Calculated properties

At the LDA level, zirconium-site tin in SrZrGeO5 (#15) (1 in every 4 substituted) shows a calculated largest Eg near the Fermi energy of 3.577 eV and a calculated energy gap between occupied and unoccupied states of 3.577 eV.
According to r²SCAN+D3(BJ), a two-dimensional crystal of TaTe4I (#2) (N = 2 layers) has an energy of cleavage of 0.33 J m-2.
According to HSE06, a (100) film of CoPt2Ni4 (about 8 Å thick (on the ordered crystal's own axes), with Fe for the outermost Pt) has a work function φ of 3.95 eV.
According to HLE16, thallium-site cadmium in CsTlCl2 (#160) (Cd doping level: 14.3%) has a total magnetic moment per cell of 0.991 Bohr magnetons and a maximum site-projected spin moment of 0.421 Bohr magnetons.
At the HSE06 level, CoAg2Al2(11-20) surface (#160) (d_slab = 8.4 Å) shows a work function φ of 4.30 eV.
According to optB88-vdW, tin-site germanium in ScPt9Sn2 (#123) (1 in every 4 substituted) has a DOS within ~0.4 eV of EF of 0.456 states/eV per atom.
According to PBEsol, the neutral selenium vacancy in a sheet of Sn3S4Se2 (27 atoms per supercell) has a CBM depth below vacuum of 5.09 eV.
According to PBEsol, Pt6Ni5Al (#12) (remark: without LO-TO splitting) has a maximum zone-center phonon frequency (no LO-TO splitting) of 320 1/cm.
According to r2SCAN, La2Ir3AgSb4 (#115) has a DOS within ~0.4 eV of EF of 0.449 states/eV per atom.
According to HSE06, Mg3Zn3S5Se(010) surface (#8) (d_slab = 5.9 Å) has a specific surface energy of 0.56 J m-2.
At the HSE06 level, Bi substituting for Mo in MoAl5 (P6322) (1 in 8) shows a substitution energy of 5.16 eV.
According to r2SCAN, Ba3SiO(001) surface (#62) (d_slab = 7.4 Å) has a VBM depth below vacuum of 1.77 eV.